Computed values

crystal & symmetry & case & functional & remark & result \\
\hline
a Si dangling bond (backed by two O and one Si) near the interface of SiO2 on Si(111) & - & 1.4 Å into the amorphous SiO2 from interface 1, total charge 0, reaction: Si• + HF → Si-F + H & r²SCAN+rVV10 & one path at one site in one model; the released atom ends up bonded, not free; not checked against measurements & EIS − E(DB⁰) − E(HF, gas) -0.36 eV; saddle-point energy relative to the neutral dangling bond and HF at infinite separation -0.25 eV \\
amorphous oxide of Ga and Zn in the atomic ratio 1:5 & - & O atom (bonded to 4 Zn; 3.83 Å from the defect) at interstitial H (charge -1; as a hydroxyl; nearest metals Zn at 2.3 Å, Zn at 2.5 Å, Zn at 2.8 Å, Zn at 3.0 Å and Zn at 3.4 Å) & LAK on r²SCAN geometries & such values missed their lab check; a learned potential made the glass; metals trap two of the electrons, and in HSE06 such forms are almost never as stable as charge +1; includes a lasting rearrangement of the glass & oxygen-17 quadrupolar coupling C_Q -2.02 MHz \\
layered hexagonal (held flat) Al0.75Sc0.25N with Ca on 4.17% of the cation sites and Hf on 4.17% of the cation sites & - & stress-free, one quasi-random Al32Sc12Hf2Ca2N48 cell & HSE06 on r²SCAN+rVV10 geometries & this method missed its lab check & calculated band gap Eg (counting any defect levels) 2.88 eV \\
pristine aluminum (111) substrate & - & C atom (in C2H6N; bonded to 3 H and N; one of 2 alike) of reacted Sn(NMe2)4 (split into C6H18N3Sn (on Al) and C2H6N (on Al)), adsorption density 0.91 nm⁻² & RPBE ΔSCF on r²SCAN+rVV10 geometries & not checked against measurements; other products may be lower & vacuum-referenced C 1s binding-energy shift (using the adsorbate-free surface work function) relative to C bonded to 3 H and N in gaseous Sn(NMe2)4 -1.49 eV \\
hexagonal La2O3 & P-3m1 & Al on La's site next to Y on La's site, charge 0 & r2SCAN & such values missed their lab check & initial-state O 1s core-level binding energy shift relative to the pristine crystal for an atom 1.3 Å from the defect center 0.17 eV; initial-state O 1s core-level binding energy shift relative to the pristine crystal for an atom 1.5 Å from the defect center 0.07 eV; ΔEB(O 1s) relative to the perfect crystal (initial state, mean of 2 atoms 2.8 Å from the defect centre) 0.04 eV; ΔEB(O 1s) relative to the perfect crystal (initial state, mean of 2 atoms 2.9 Å from the defect centre) 0.12 eV; initial-state O 1s core-level binding energy shift relative to the pristine crystal for an atom 3.2 Å from the defect center -0.01 eV; initial-state O 1s core-level binding energy shift relative to the pristine crystal for an atom 3.3 Å from the defect center 0.02 eV \\
β-Ga2O3 & C2/m & Ga vacancy complexed with an interstitial H atom, Ga site, CN = 4 (O), d_avg = 1.84 Å, M = 2 μB (q = 0), 1 μB (q = -1), metastable at q = 0 & DD-r²SCAN & one charge is never the lowest (negative U); the spin is unsure & ΔQ (0/-1) 2.67 amu^½ Å; largest atomic displacement between the 0 and -1 charge states 0.24 Å \\
OH-terminated bixbyite In2O3(111) with a bridging OH density of 3.4 nm⁻² & - & surface In atom (bonded to 5 O; 1.4 Å below the adsorbate-free surface's top heavy atom) beside the adsorbed product of the step O-InMe2* + O3 → O-InMe(CH2-OOOH)* (earlier: InMe3 binds at O-H and loses Me as CH4), adsorption density 0.56 nm⁻² & PBEsol ΔSCF on r²SCAN+rVV10 geometries & its lab check passed, but had no case like this; its calibration, in a metal, may not carry over; the product may have lower forms & BE(In 3d5/2) relative to E_vac of the surface prior to adsorption (single-line experimental calibration) 448.56 eV \\
ZrCl4 adsorbed on GaAs(100)-(2×2), ending in As dimers with one H each & - & associative (non-dissociative) adsorption at 0.78 nm⁻² & RPBE-D3//r²SCAN+rVV10 & not checked against measurements & adsorption energy E_ads (negative = exothermic) -0.85 eV \\
the reaction TaCp(CO)3* → Ta(CO)3* + (Cp)* on N-terminated ε-TaN(10-11) & - & - & rev-vdW-DF2 & - & Ta-C bond length in the transition state (breaking bond) 3.01 Å; ν_imag of the transition state (magnitude, slab frozen) 47 1/cm; net Bader charge of the adsorbate at the transition state -1.70 e; ZPVE correction to the forward barrier height -0.04 eV \\
gas-phase ion-pair formation e⁻ + SePh2 → SePh⁻ + Ph⁺ + e⁻ & - & - & B2GP-PLYP-D3(BJ)//ωB97X-D3(BJ) & not checked against measurements & minimum energy thermochemically required for the reaction at 0 K 9.09 eV \\
Nb-substituted 2H-MoTe2 (P63/mmc, 4.17% of Mo replaced, N_Nb = 5.4×10²⁰ cm⁻³) & - & ordered uncharged dopants in a bulk layered crystal, r2SCAN+rVV10-optimized lattice of the undoped material, spin-orbit effects ignored & LAK on r²SCAN+rVV10 geometries & the same calculation in HSE06 missed its lab check & Drude effective mass for an equal density of holes in the rigid bands of the undoped host 1.18 mₑ; unscreened plasmon energy of the undoped host at matched hole density in the rigid-band approximation (RBA) 0.794 eV \\
aminated m-HfO2(001) surface with bridging NH2 and bridging OH coverages of 3.8 and 3.8 nm⁻², respectively & - & surface Hf atom (bonded to 5 O, and to F of the adsorbate; 1.4 Å below the adsorbate-free surface's top heavy atom) beside reacted WF6 (split into F5H2NW (with NH2 from the slab, on Hf and O) and F (on Hf)), adsorption density 0.95 nm⁻² & r²SCAN ΔSCF on r²SCAN+rVV10 geometries & its lab check passed, but had no case like this; the surface is metastable, as it has a lower form; other products may be lower; less sure for a transition metal in a compound & EB(Hf 4f7/2) − EB(substrate Hf 4f7/2) 0.01 eV; initial-state component of the Hf 4f7/2 binding energy shift with respect to the substrate line -0.23 eV; final-state relaxation term in BE(Hf 4f7/2) − BE(substrate Hf 4f7/2) 0.24 eV \\
interstitial hydrogen close to the interface of amorphous Al2O3 with the (001) face of In2O3 in the bixbyite structure & - & 2.1 Å deep on the bixbyite In2O3 side of interface 1, +1 charge state bonded to 1 O, -1 charge state bonded to 1 In & TASK & one site in one model; shallow levels aren't counted; its depth differs with its charge & q (stable for all EF in the bixbyite In2O3 gap) 1 e \\
Si2=N• dangling bond near the Si3N4/Si(001) interface & - & 1.6 Å into the amorphous Si3N4 from interface 2, total charge -1, reaction: N-H → bare N + H in a nearby bond & r²SCAN + transition-state theory with a kT/h prefactor & one path at one site in one model; the bonds that change differ from those named; the products have a lower arrangement; not checked against measurements & log10 of the reverse-reaction rate per second with zero-point vibrational energy correction, 125 °C 9.4; log10 of the reverse-reaction rate per second with zero-point vibrational energy correction, 400 °C 11.1 \\
hydroxylated (1-102) surface of α-Al2O3 with OH coverages of 4.1 nm⁻² (terminal) and 4.1 nm⁻² (bridging) & - & C atom (in C2H5S; bonded to 2 H, C and S) of reacted EtSH (split into C2H5S (on Al) and H (on O)), adsorption density 0.82 nm⁻² & HSE06 ΔSCF on r²SCAN+rVV10 geometries & its lab check passed, but had no case like this; other products may be lower & BE(C 1s) relative to E_vac of the surface prior to adsorption (single-line experimental calibration) 290.03 eV \\
bare monoclinic ZrO2(-111) & - & P atom (in Cl2P; bonded to 2 Cl, and to O of the surface) of reacted PCl3 (split into Cl2P (on O and Zr) and Cl (on Zr)), coverage 0.75 per nm² & r²SCAN on r²SCAN+rVV10 geometries & other products may be lower & ground-state q_Bader(P) 1.77 e; Bader charge on P in the core-hole state, including the charge of the hole 1.52 e; screening electrons gained by the adsorbate with the core hole (Bader count, which overstates charge transfer) 0.51 \\
Si & Fd-3m & Cr on Si's site at the 90° Shockley partial, Burgers vector 1/6⟨112⟩, line along ⟨110⟩, glide plane (111), core structure: glide set, with the double-period reconstruction, one defect per 15.4 Å of line & r2SCAN & this method missed its lab check & defect–dislocation binding energy at midgap EF, q = -1 at the core and q = 0 in the bulk, positive for attraction 0.74 eV; dislocation binding energy of the defect with charge 0, positive if attractive 0.57 eV; dislocation binding energy of the defect with charge -1, positive if attractive 1.13 eV \\
wurtzite AlN & P63mc & Ge substituting for Al complexed with an Al vacancy, charge 0, spin 1, about C1 symmetry, nucleus: N with 3 Al at 1.87 Å, 3.47 Å from the atom with the most spin & HSE06 & - & l = 1 component of the spin population in the atom's PAW sphere 0.493 electrons \\
α-cristobalite SiO2(101) surface with 4.9 single silanol groups per nm² & - & band of the Si-O stretch of OH bonded to Si and Zr (one mode per cell) at the reacting site after the step Zr-O-H* + HfCl4 → Zr-O-HfCl3* + HCl (earlier: ZrCl4 binds at O-H and loses Cl as HCl, then H2O replaces the grafted group's Cl with OH, releasing HCl (three times)), lateral cell size 1.6 nm² & r²SCAN+rVV10 & the product may have lower forms & mean length of the bonds involved in the stretch 1.681 Å; axial component of the bond's Cartesian interatomic force constant 17.9 eV/Å² \\
In-Ga-Zn oxide (amorphous, 3:1:1 metal atomic ratio) & - & O atom (bonded to 2 In, 1 Ga and 1 Zn; 2.96 Å from the defect) at an O vacancy with one H 3.9 Å away (charge -1; as H on metal; the missing O was bonded to 2 In and 1 Zn; the metals nearest to the vacant site are Ga at 1.1 Å, Zn at 1.8 Å, Zn at 2.0 Å, In at 3.3 Å and Zn at 3.4 Å) & r2SCAN & such values missed their lab check; a learned potential made the glass; it may ionize in a larger cell; metals trap two of the electrons, and in HSE06 such forms are almost never as stable as charge +1 & oxygen-17 quadrupolar coupling C_Q -3.07 MHz; η (EFG) 0.50 \\
C on O's site with added F near the interface of amorphous SiO2 on amorphous InGaZnO4 & - & 1.7 Å into the amorphous InGaZnO4 from interface 1 & TASK & one site in one model; a metastable level in HSE06; the passivant doesn't stay bonded at the defect; includes a wider rearrangement of the stack; the same calculation in HSE06 missed its lab check & +1/0 CTL referenced to the VBM of amorphous InGaZnO4 1.33 eV \\
short-circuited RuAl(110)/Hf0.5Zr0.5O2(001)/RuAl(110) capacitor with a ferroelectric Pca2_1 film & - & 8 cation planes thick, ordered alloy, CsCl-type RuAl strained to fit the film, abrupt single-domain model, polarization counted from cubic fluorite, with 1/2 F added for each outermost cation at its top interface, at the top electrode & spin-polarized r²SCAN+rVV10 on geometries relaxed without spin & the same calculation in r2SCAN+rVV10 missed its lab check; includes any change in the interface's bonding & electron barrier change ΔΦn upon polarization switching (away from the electrode minus toward it) -0.65 eV \\
amorphous oxide of In and Zn in the atomic ratio 5:1 & - & O atom (bonded to 4 In; 2.69 Å from the defect) at interstitial H (charge -1; as H on metal; nearest metals In at 1.8 Å, In at 1.9 Å, In at 3.0 Å, In at 3.5 Å and Zn at 3.6 Å) & LAK on r²SCAN geometries & such values missed their lab check; a learned potential made the glass; usually not the lowest form at this charge & oxygen-17 quadrupolar coupling C_Q -1.79 MHz \\
clean platinum (111) surface & - & reaction WCl4* → WCl3* + Cl* (further dissociation; following WCl5 → WCl4* + Cl*; the grafted W is bonded to three Pt of the surface), 1.07 nm² slab cell & RPBE//r²SCAN+rVV10 & not checked against measurements; its electronic state is in doubt & reaction energy (negative = exothermic) -0.01 eV \\
amorphous oxide of In and Ga in the atomic ratio 1:5 & - & O atom (bonded to 1 In and 2 Ga; 3.79 Å from the defect) at an O vacancy holding two H (charge +2; as one H on metal and a hydroxyl; the missing O was bonded to 1 In and 2 Ga; nearest metals Ga at 1.8 Å, Ga at 1.9 Å, In at 2.5 Å, Ga at 3.2 Å and Ga at 3.6 Å) & LAK on r²SCAN geometries & such values missed their lab check; a learned potential made the glass & oxygen-17 quadrupolar coupling C_Q 4.58 MHz \\
reaction MoO2I2(g) + 4 CH3OH(g) → Mo(s) + 4 HCHO(g) + 2 H2(g) + I2(g) + 2 H2O(g) & - & - & ωB97M(2) with measured sublimation enthalpies & the same calculation in ωB97M-V missed its lab check & ΔrH(298 K) 4.12 eV \\
hydroxylated wurtzite ZnO(0001) (5.6 bridging OH nm⁻²) & - & reaction OH* + NH3 → NH2* + H2O (surface group's replacement), 1.08 nm² slab cell & rev-vdW-DF2//r²SCAN+rVV10 & not checked against measurements; the polar slab has an unscreened field & precursor-state adsorption energy before reaction (negative = bound) -1.06 eV \\
the reaction COOH* → CO2* + H* on Ru(10-15) precovered with 8.9 CO per nm² & - & 1.35 nm² cell & rev-vdW-DF2 & the layer rearranges into a higher form than its reference, and a lower one may exist; the search may have missed a lower arrangement of the layer & O-H bond length in the transition state (breaking bond) 1.37 Å; ν_imag of the transition state (magnitude, slab frozen) 1006 1/cm; net Bader charge of the adsorbate at the transition state -0.64 e; ZPVE correction to the forward barrier height -0.21 eV \\
free-standing rutile (P42/mnm) TiO2(101) slab with 6 cation layers & - & 2×1 cell of 50 Å² with 1 (O → 2 Cl) exchanges per face & one-shot HSE06 on r²SCAN+rVV10 orbitals and geometries & not checked against measurements; these methods wrongly put other TiO2 phases below rutile & formation energy relative to bulk rutile (P42/mnm) phase and gas-phase HCl and H2O at 0 K 177.6 meV per cation \\
cubic SrTiO3 & - & Ca substituting for Ti & DD-RSH-CAM & - & nearest-neighbour Ca–O distance, charge state 0 2.14 Å; off-centre displacement of the Ca atom at charge 0 0.16 Å; nearest-neighbour Ca–O distance, charge state -2 2.16 Å; off-centre displacement of the Ca atom at charge -2 0.00 Å \\
amorphous In-Ga oxide (In:Ga = 3:1) & - & O atom (neighbours Ga at 1.98 Å (which has 4 O), Ga at 2.08 Å (5 O), In at 2.24 Å (5 O), In at 2.29 Å (5 O); 2.19 Å from the defect) at an O vacancy (charge +2; the missing O was bonded to 2 In and 1 Ga; nearest metals In at 2.3 Å, Ga at 2.3 Å, In at 2.4 Å, Ga at 3.2 Å and In at 3.4 Å), 1 eV broadening, energy scale calibrated to ZnO's measured peak & LAK with a full core hole on r²SCAN geometries & such values missed their lab check; a learned potential made the glass; includes a lasting rearrangement of the glass & X-ray absorption onset E_onset at the O K edge (0.25 Mb criterion) 531.58 eV; center of mass of the O K-edge XAS spectrum between 528 and 548 eV 538.23 eV; O K-edge XANES peak energy (peak 1 of 3) 533.7 eV; energy of the 2nd of 3 peaks in the O K-edge XANES 536.3 eV; O K-edge XANES peak position (peak 3 of 3) 539.2 eV \\
gas-phase ion-pair formation e⁻ + Co(tBu-dad)2 → Co(tBu-dad)⁺ + tBu-dad⁻ + e⁻ & - & tBu-dad: 1,4-di-tert-butyl-1,4-diazabutadiene & ωB97M-V//ωB97X-D3(BJ) & not checked against measurements; spin-contaminated & minimum energy thermochemically required for the reaction at 0 K 8.44 eV \\